Simulation summary

When rhombohedral promethium sesquisulfide (R-3c) is calculated with DFT (r2SCAN), the density is 4.63 g/cm³ and the energy above competing phases is 57 meV/atom.
When the (110) surface of orthorhombic YAu (Cmcm) is calculated with DFT (r2SCAN), the work function is 3.82 eV.
We ran DFT (r2SCAN) on the (100) surface of tetragonal Rb2HgSnSe4 (I-42m) and found that its surface energy is 0.22 J/m2.
We ran DFT-PBEsol on MgZn2Te3 (Cc) (temperature: 300) and found that its lattice thermal conductivity along c at 300 K by the Boltzmann equation in PBEsol is 10.59 W/(m K).
When the (103) surface of orthorhombic ScTi2N3 (Immm) is calculated with DFT (r2SCAN), the surface energy is 1.45 J/m2.
We ran r²SCAN+U on tetragonal K2MnV2O7 (P-42_1m) (remark: without LO-TO splitting) and found that its highest zone-center phonon is 928 cm-1.
When the (0001) surface of rhombohedral BiScTe3 (R3m) is calculated with DFT (r2SCAN), the surface energy is 0.07 J/m2.
We ran hybrid DFT (HSE06) on Mg2GaSbO6 (R3) and found that its volume is 10.3 Å³/atom.
When rhombohedral ordered Hg0.8Zn0.2Se (R3m) is calculated with r²SCAN+rVV10, the formation energy is -0.33 eV/atom.
We ran DFT (r2SCAN) on Cu4Te5S (Pmmn) and found that its volume is 23.4 Å³/atom.
We ran an independent-particle absorption spectrum (r²SCAN+rVV10, shifted to HSE06's gap) on tetragonal AgMg2AlTe4 (I-42m) and found that its calculated height of the onset of absorption above the band gap is 0.11 eV, its birefringence at 589 nm is 0.047 and its refractive index at 589 nm is 2.67.
When the (011) surface of orthorhombic Pd2Te (Pnma) is calculated with DFT (r2SCAN), the surface energy is 0.46 J/m2.
When orthorhombic Sr2Au (Pnnm) is calculated with the Boltzmann equation for a metal (on r²SCAN's electron-phonon coupling, with PBEsol's spin-orbit correction), the mean free path of electrons at 300 K in r2SCAN, with any correction for spin-orbit coupling is 11.7 nm, the phonon-limited resistivity at 300 K is 25.58 μΩ cm, the resistivity at 300 K of a square wire 8 nm wide in r2SCAN, with any correction for spin-orbit coupling is 55.9 μΩ cm, the Drude lifetime of the electrons at 300 K in r2SCAN, with any correction for spin-orbit coupling is 22.1 fs, the ratio of the highest to the lowest resistivity by direction in r2SCAN, with any correction for spin-orbit coupling is 1.61 and the phonon-limited resistivity at 300 K along the best direction in r2SCAN, with any correction for spin-orbit coupling is 21.96 μΩ cm.
When hexagonal Y3InN2 (P6_3/mmc) is calculated with anisotropic Eliashberg theory in r²SCAN, the superconducting temperature by anisotropic Eliashberg theory in r2SCAN, with any correction for spin-orbit coupling is 3.6 K.
We ran DFT (r2SCAN) on HfNF (P21/c) and found that its lattice thermal conductivity in its best direction at 300 K by the Boltzmann equation in r2SCAN is 8.26 W/(m K).
We ran Ziman's formula (on r²SCAN's electron-phonon coupling, with PBEsol's spin-orbit correction) on Ta5Si3N (P63/mcm) and found that its rise of the phonon-limited resistivity with temperature at 300 K in r2SCAN, with any correction for spin-orbit coupling is 0.386 % per K.
We ran DFT (r2SCAN) on hexagonal Ti5ZnGa3 (P6_3/mcm) and found that its formation energy is -0.46 eV/atom.
We ran hybrid DFT (HSE06) on monoclinic Ba2SiTe4 (P2_1/m) and found that its volume is 38.0 Å³/atom.
When the (100) surface of ferroelectric orthorhombic hafnium(IV) oxide is calculated with r²SCAN+rVV10, the surface energy is 1.99 J/m2.
When orthorhombic ErFeAl (Amm2) is calculated with DFT (r2SCAN) (remark: 4f moments left out), the magnetic moment is 0.24 μB/atom. In the lab, ErFeAl (MgZn2 type, P63/mmc) shows a saturation moment per atom of 2.11 μB.
We ran DFT (r2SCAN) on the (130) surface of orthorhombic La2Pd4Cu3 (Cmce) and found that its work function is 3.40 eV.
We ran HSE06 with spin-orbit coupling on rhombohedral Sr3Sb2Te2S4 (R-3m) and found that its density-of-states mass of the n side's electrons is 0.31 mₑ and its calculated excess of its least direct gap over that gap is 0.00 eV.
When orthorhombic Y4C2F (Imma) is calculated with Boltzmann equation in the hybrid HSE06, the share of the lattice thermal conductivity that is tunnelling between modes at 300 K by the Boltzmann equation in HSE06 is 18.67 % and the mean width of the phonons, as a share of their frequency, at 300 K by the Boltzmann equation in HSE06 is 7.63 %.
We ran DFT (r2SCAN) on tetragonal CaHg2Bi (I4/mmm) and found that its volume is 26.8 Å³/atom.